Calculated properties

Within r2SCAN, gallium impurity on the Si site at a rough Si(001)/SiO2 interface (incorporated dose: 0.42x10^14 at/cm2) (remark: includes band bending; an idealized interface; this method failed its lab check) is found to have a potential step from the dopant (rise of SiO2's bands against Si's) of 0.30 eV.